Computed values

a-InGaZnO (In:Ga:Zn = 10:1:1), In atom (neighbours O at 2.03, 2.08, 2.10 and 2.12 Å; nearest metal In at 3.22 Å; 2.25 Å from the defect) at an O vacancy (charge +2; the missing O was bonded to 4 In; nearest metals In at 2.2 Å, In at 2.4 Å, In at 2.7 Å, In at 2.8 Å and In at 3.5 Å) by HSE06 on r2SCAN geometries (remark: such values missed their lab check, which had only other elements; a learned potential made the glass) -> C_Q(¹¹⁵In) 447 MHz, η (EFG) 0.74
a-InGaZnO (In:Ga:Zn = 1:2:1), O atom (bonded to 2 In and 2 Ga; to 2 In and 1 Ga without the defect; 2.80 Å from the defect) at an O vacancy holding two H (charge 0; as two H on metals; the missing O was bonded to 2 Ga and 1 Zn; nearest metals Ga at 1.7 Å, Zn at 2.6 Å, Ga at 2.6 Å, Ga at 3.1 Å and Ga at 3.1 Å) by r²SCAN (remark: not checked against measurements; a learned potential made the glass; includes a lasting rearrangement of the glass; with the core hole its sign may differ) -> initial-state O 1s binding energy relative to the average for oxygen in the defect-free film 0.55 eV, O 1s binding energy shift without final-state effects, relative to the same atom in the absence of the defect 1.03 eV
cubic BN, copper atom occupying a boron lattice site, charge +1, spin 3/2, about Td symmetry, nucleus: B with 4 N at 1.56 to 1.57 Å, 3.62 Å from the atom with the most spin, mean of 6 alike by r2SCAN on HSE06 geometries (remark: in a test radical the isotropic part was over 25% off the all-electron value) -> isotropic ¹¹B hyperfine coupling constant -0.46 MHz, b(¹¹B) (A∥ = a + 2b) 0.34 MHz
bare β-Si3N4(0001), C atom (in C2H5; bonded to 3 H and C) of reacted C2H6 (split into C2H5 (on Si) and H (on N)), coverage 0.67 per nm² by HSE06 ΔSCF on r2SCAN+rVV10 geometries (remark: its lab check passed, but had no case like this; the surface is metastable, as it has a lower form; other products may be lower) -> binding energy E_b of the carbon 1s level with respect to the vacuum level of the surface without adsorbates (calibrated to one measured line) 289.91 eV
A-type La2O3, Zr(La)-Si(La), charge +2, atom: O with 1 Si at 1.68 Å, 1 Zr at 2.20 Å and 2 La at 2.54 Å, 1.7 Å from the defect by HSE06 ΔSCF on r2SCAN geometries (remark: such values missed their lab check) -> oxygen 1s core-electron binding energy minus its value at the same site in the defect-free lattice 1.68 eV, O 1s binding energy minus its site-averaged value in the defect-free lattice 1.81 eV
(0001) slab in vacuum with 6 cation layers cleaved from bulk wurtzite ZnO (space group P6_3mc), (2×2) surface cell of 36 Å², F⁻ added to the positive face and H⁺ to the negative face, 1 of each by PBEsol on r2SCAN+rVV10 geometries (remark: not checked against measurements; unsure, as the film's gap is nearly or fully closed in r2SCAN+rVV10; includes the effect of the field from its faces' net charge; the bare film is only metastable) -> E(products) − E(reactants) per pair of charges put on the faces when the bare slab takes up HF -3.565 eV
cation-codoped polar orthorhombic ZrO2 containing Ge (3.12% of cation sites) and Ti (3.12% of cation sites), zero stress, single Zr30GeTiO64 SQS, homogeneous polarization switching via Pbcm, O ions crossing the cation planes by HSE06 on r2SCAN+rVV10 geometries (remark: not checked against measurements) -> energy barrier for polarization reversal 167.1 meV per formula unit
rutile SnO2 [#136], N(O)-N(O), charge 0, spin 1, about C2h symmetry, nucleus: Sn with 6 O at 2.04 to 2.07 Å, 4.71 Å from the atom with the most spin, mean of 2 alike by HSE06 (remark: the isotropic part lacks core polarization) -> a_iso(¹¹⁹Sn) 11.6 MHz, ¹¹⁹Sn dipolar hyperfine coupling T (A∥ = a_iso + 2T) 0.28 MHz